Computed values

α-cristobalite SiO2(101) slab with single (Q3) silanols at a coverage of 4.9 nm⁻², C atom (in C10H24N3W; bonded to N and 3 C; one of 2 alike) of the adsorbed product of the step O-H* + W(NtBu)2(NMe2)2 → O-W(NtBu)2(NMe2)* + HNMe2, coverage 0.61 per nm² by PBEsol ΔSCF on r²SCAN+rVV10 geometries (remark: its lab check passed, but had no case like this; the product may have lower forms) → binding energy Eb of the carbon 1s level with respect to the vacuum level of the surface without adsorbates (calibrated to one measured line) 291.24 eV
Ru(0001)-p(2×2)-O (θ = 1/4, hcp sites), C atom (bonded to 2 H and 2 C; one of 2 alike) of intact adsorbed BuOH, coverage 0.99 per nm² by RPBE ΔSCF on r²SCAN+rVV10 geometries (remark: its lab check passed, but had no case like this; the hole is probably overscreened in this small cell) → C 1s binding energy (referenced to the Fermi level, calibrated to one measured line) 284.71 eV